DFT results

With HSE06+rVV10 on r2SCAN+rVV10 geometries, we obtain for isolated Ni atom on substrate-free 1H-WS$_2$ single layer with a through-thickness S divacancy, one S atom missing from each face at the same lateral site (where it lands, in a periodic sheet of 79 atoms) an E$_{HOMO}$ − E$_{vac}$ (atom side) of -6.03 eV and an absolute LUMO level on the vacuum scale, atom side of -4.10 eV.
Calculations on gaseous BF(OH)2 with PBE0-D3(BJ) yield a B-L bond length (L bound through F) of 1.333 Å, a B-L bond length (L bound through O) of 1.352 Å, an IAO atomic charge at the B centre of 0.84 e and a net Bader charge on the B center of 2.42 e.
Calculations on Sc in place of Al paired with O in place of N at the 180° domain wall on (21-30) in wurtzite AlN (an IDB* with a kink every 2½ cells, whose step moves those kinks, charge +1, defect at (0.333, 0.667, 0) and (-0.333, 0.333, 0) of the non-polar parent's cell, one defect per 82 Å² of wall) with LDA on r2SCAN+rVV10 geometries (remark: not checked against measurements; uncorrected for its images' field, which can attract the wall) yield a binding energy of the defect to the domain wall, positive for attraction of 0.204 eV and an abs(ΔE) between the two domains of 0.000 eV.
With detailed balance with unit sticking on r2SCAN+rVV10//rev-vdW-DF2, we obtain for SiHI3 adsorbed on Si-terminated TiSi(210) (axes b < c < a) (remark: the same calculation in rev-vdW-DF2 missed its lab check on binding energies; an adsorbate has partly split; some starts fell apart, so it may be short-lived) a log10 of the desorption rate constant in s⁻¹ at 200 °C of -4.6, a log10 of the desorption rate constant in s⁻¹ at 300 °C of -0.9 and a log10 of the desorption rate constant in s⁻¹ at 400 °C of 1.6.
Calculations on acetic acid adsorbed on fluorinated rutile SnO2(110), with 4.7 terminal F and 4.7 bridging F per nm² (coverage 0.78 per nm², intact) with r2SCAN+rVV10 yield a q$_{ads}$ (Bader, net) of 0.14 e and a vacuum level shift ΔE$_{vac}$ due to adsorption of -1.09 eV.
With r²SCAN, we obtain for Hf$_{0.5}$Zr$_{0.5}$O$_2$ in the polar orthorhombic Pca2_1 structure with Gd replacing 3.12% and Sc replacing 3.12% of the cations, charge-balanced by vacancies on 1.56% of the O sites (stress-free, one quasi-random Hf15Zr15GdScO63 cell, single domain, axis 1 the long one and 3 along the polarization as counted from fluorite) (remark: not checked against measurements) an elastic constant C$_{44}$ of 85 GPa, an elastic constant C$_{55}$ of 78 GPa and an elastic constant C$_{66}$ of 114 GPa.
With rev-vdW-DF2, we obtain for Nb(CH$_3$)Cl$_2$ on Si-terminated NbSi$_2$(10$\bar{1}$2) (remark: the surface itself rearranges) a longest C–H bond in the adsorbed species of 1.12 Å and a longest Nb–Cl bond in the adsorbed species of 2.51 Å.
With rev-vdW-DF2, we obtain for the reaction Al(iPr-amd)I* → AlI* + iPr-amd* on Al/Ni-terminated NiAl(110) (iPr-amd: N,N'-diisopropylacetamidinate) (remark: this method missed its lab check; a bond is so stretched that an adsorbate may be little more than its pieces; the saddle has no imaginary mode on a rigid slab; the barrier may be far too high, as the path may not begin at the reactant's lowest pose; DFT didn't follow the whole path) an E$_a$ from the adsorbed reactant of 1.11 eV.